Simulation summary

With r2SCAN molecular dynamics, we obtain for one impact of a neutral 35 eV Ar atom on clean amorphous Al2O3 surface (θi = 0°, aim point 0.1 Å off the centre of the largest gap between the top atoms, impact parameters 0.60 Å to O (1.6 Å below the top) and 1.78 Å to Al (1.7 Å below the top), T = 0 K, at the instant of maximum force on the projectile) (remark: one trajectory, not a mean; a learned potential made the glass) a total force on the impinging particle of 28.5 eV/Å, a projectile–nearest O distance of 1.59 Å, a projectile depth coordinate measured from the host's highest atom (positive into the solid) of 0.41 Å and an E_kin,proj of 19.57 eV.
With r2SCAN molecular dynamics, we obtain for one impact of a neutral 25 eV Ar atom on hydroxylated monoclinic HfO2(001), with 7.6 bridging OH per nm², after adding 7.6 HF per nm² (incident along the normal, aimed at a point 0.1 Å from the highest Hf atom, on a line that passes 0.70 Å from F at the top and 1.99 Å from H at the top, slab at 0 K, at the moment of the greatest force on the projectile) (remark: one trajectory, not a mean) a total force on the impinging particle of 24.1 eV/Å, a projectile–nearest F distance of 1.61 Å and a projectile depth coordinate measured from the host's highest atom (positive into the solid) of -1.19 Å.
Calculations on one impact of a neutral 15 eV Ar atom on initially bare Si(100), with buckled dimers (p(2×2)), after adding 13.5 F per nm² (incident along the normal, aimed at a point 0.1 Å from the highest Si atom, on a line that passes 1.30 Å from F 0.8 Å above the top and 1.50 Å from F 0.6 Å above the top, slab at 0 K, at the moment of the greatest force on the projectile) with r2SCAN molecular dynamics (remark: one trajectory, not a mean) yield a total force on the impinging particle of 21.9 eV/Å, a projectile–nearest Si distance of 1.72 Å and a projectile depth coordinate measured from the host's highest atom (positive into the solid) of -1.63 Å.
Calculations on one impact of a neutral 25 eV Ar atom on bare TiN(100) (incident along the normal, on a line that passes 0.63 Å from N at the top and 1.49 Å from Ti 0.2 Å below the top, slab at 0 K, at the moment of the greatest force on the projectile) with r2SCAN molecular dynamics (remark: one trajectory, not a mean) yield a total force on the impinging particle of 21.2 eV/Å, a projectile–nearest Ti distance of 1.81 Å, a projectile depth coordinate measured from the host's highest atom (positive into the solid) of -0.83 Å and an E_kin,proj of 4.39 eV.